DFT results

Q: What does r2SCAN give for Ba5HfN4F2 (Amm2) (remark: signs depend on the cell's orientation)?
A: The d15 coefficient is 14.7 pC/N, the d24 coefficient is -39.3 pC/N, the d31 coefficient is 9.6 pC/N, the d32 coefficient is -9.8 pC/N and the d33 coefficient is -3.9 pC/N.

Task: estimate the r²SCAN+rVV10 and r²SCAN result for CaSn3S4 (Pm) (remark: signs depend on the cell's orientation).
Answer: d11 coefficient -23.7 pC/N, d12 coefficient 11.3 pC/N, d13 coefficient 7.4 pC/N, d15 coefficient -58.1 pC/N, d24 coefficient -62.7 pC/N and d26 coefficient -6.6 pC/N

Task: estimate the r2SCAN result for ordered Ge0.3125Si0.6875 (No. 1) (remark: signs depend on the cell's orientation).
Answer: d31 coefficient 0.0 pC/N, d32 coefficient 0.0 pC/N, d33 coefficient 0.0 pC/N, d34 coefficient 0.0 pC/N, d35 coefficient 0.0 pC/N and d36 coefficient 0.0 pC/N

Q: What does r2SCAN give for GeO2 (C2) (remark: signs depend on the cell's orientation)?
A: The d14 coefficient is -8.7 pC/N, the d16 coefficient is -1.8 pC/N, the d21 coefficient is 1.6 pC/N, the d22 coefficient is -2.9 pC/N, the d23 coefficient is 1.0 pC/N and the d25 coefficient is 1.0 pC/N.

Task: estimate the r²SCAN+rVV10 and r²SCAN result for β-Cu2HgI4 (I-42m) (remark: signs depend on the cell's orientation).
Answer: d14 coefficient -20.5 pC/N and d36 coefficient -14.7 pC/N

Q: What does r²SCAN+U and HSE06 give for SnMoO4 (No. 109) (remark: signs depend on the cell's orientation)?
A: The d15 coefficient is -5.8 pC/N, the d31 coefficient is -0.4 pC/N and the d33 coefficient is 0.5 pC/N.

Task: estimate the r2SCAN result for BaAl2O(BO3)2 (No. 155) (remark: signs depend on the cell's orientation).
Answer: d11 coefficient -2.7 pC/N and d14 coefficient 11.7 pC/N

Task: estimate the r2SCAN result for SrAlON (Pca21) (remark: signs depend on the cell's orientation).
Answer: d15 coefficient -5.2 pC/N, d24 coefficient -7.9 pC/N, d31 coefficient -3.5 pC/N, d32 coefficient -3.9 pC/N and d33 coefficient 4.9 pC/N

Task: estimate the r2SCAN result for ordered Mg0.25Cd0.75O (No. 215) (remark: signs depend on the cell's orientation).
Answer: d14 coefficient 23.1 pC/N

Q: What does r²SCAN+rVV10 and r²SCAN give for La3Au3Sb4 (No. 220) (remark: signs depend on the cell's orientation)?
A: The d14 coefficient is -10.1 pC/N.

Q: What does r2SCAN give for Ca7NbSi4O17F (No. 7) (remark: signs depend on the cell's orientation)?
A: The d31 coefficient is 0.4 pC/N, the d32 coefficient is -1.4 pC/N, the d33 coefficient is 2.2 pC/N and the d35 coefficient is -0.3 pC/N.

Task: estimate the r2SCAN result for CdSeO4 (cadmium selenate) (No. 31) (remark: signs depend on the cell's orientation).
Answer: d15 coefficient -17.5 pC/N, d24 coefficient -2.5 pC/N, d31 coefficient -19.8 pC/N, d32 coefficient 15.0 pC/N and d33 coefficient 18.0 pC/N

Q: What does r2SCAN give for Zn2GeSiN4 (No. 4) (remark: signs depend on the cell's orientation)?
A: The d14 coefficient is 0.0 pC/N, the d16 coefficient is -3.2 pC/N, the d21 coefficient is -1.3 pC/N, the d22 coefficient is 2.5 pC/N, the d23 coefficient is -1.4 pC/N and the d25 coefficient is 0.2 pC/N.

Q: What does r²SCAN+U and HSE06 give for Na4FeO3 (No. 9) (remark: signs depend on the cell's orientation)?
A: The d31 coefficient is -0.6 pC/N, the d32 coefficient is 0.7 pC/N, the d33 coefficient is 2.4 pC/N and the d35 coefficient is -5.4 pC/N.

Q: What does r²SCAN+U and HSE06 give for MgFe2PdO6 (No. 146) (remark: signs depend on the cell's orientation)?
A: The d11 coefficient is -1.3 pC/N, the d14 coefficient is -0.3 pC/N, the d15 coefficient is 0.3 pC/N, the d22 coefficient is 0.1 pC/N, the d31 coefficient is -1.2 pC/N and the d33 coefficient is 2.2 pC/N.

Q: What does r²SCAN+U and HSE06 give for MgFeTi4O10 (No. 38) (remark: signs depend on the cell's orientation)?
A: The d15 coefficient is 3.0 pC/N, the d24 coefficient is 0.1 pC/N, the d31 coefficient is 0.6 pC/N, the d32 coefficient is -0.7 pC/N and the d33 coefficient is 0.4 pC/N.

Task: estimate the r²SCAN+U and HSE06 result for MnHfSnO6 (P42nm) (remark: signs depend on the cell's orientation).
Answer: d15 coefficient 0.4 pC/N, d31 coefficient 0.4 pC/N and d33 coefficient -0.6 pC/N

Q: What does r²SCAN+rVV10 and r²SCAN give for Ge4Se9 (No. 29) (remark: signs depend on the cell's orientation)?
A: The d15 coefficient is 9.6 pC/N, the d24 coefficient is 2.2 pC/N, the d31 coefficient is -0.4 pC/N, the d32 coefficient is 0.3 pC/N and the d33 coefficient is 2.7 pC/N.

Q: What does r2SCAN give for defect chalcopyrite HgAl2Se4 (remark: signs depend on the cell's orientation)?
A: The d14 coefficient is 8.7 pC/N, the d15 coefficient is -4.9 pC/N, the d31 coefficient is -2.4 pC/N and the d36 coefficient is 6.4 pC/N.

Task: estimate the r2SCAN result for CdSiAsP (No. 24) (remark: signs depend on the cell's orientation).
Answer: d14 coefficient -3.0 pC/N, d25 coefficient -3.1 pC/N and d36 coefficient 1.2 pC/N

Task: estimate the r2SCAN result for BPSe4 (I-4) (remark: signs depend on the cell's orientation).
Answer: d14 coefficient -2.2 pC/N, d15 coefficient 2.0 pC/N, d31 coefficient -0.1 pC/N and d36 coefficient 1.3 pC/N

Task: estimate the r²SCAN+rVV10 and r²SCAN result for γ-selenium(IV) oxide (remark: signs depend on the cell's orientation).
Answer: d15 coefficient 68.1 pC/N, d24 coefficient 33.4 pC/N, d31 coefficient 2.9 pC/N, d32 coefficient -11.5 pC/N and d33 coefficient 32.3 pC/N

Q: What does r2SCAN give for CeHf3O8 (P1) (remark: signs depend on the cell's orientation)?
A: The d11 coefficient is -0.5 pC/N, the d12 coefficient is -0.7 pC/N, the d13 coefficient is 3.2 pC/N, the d14 coefficient is 4.3 pC/N, the d15 coefficient is 3.6 pC/N and the d16 coefficient is 7.0 pC/N.

Q: What does r2SCAN give for Ga2TiO5 (No. 4) (remark: signs depend on the cell's orientation)?
A: The d34 coefficient is -0.3 pC/N and the d36 coefficient is -0.1 pC/N.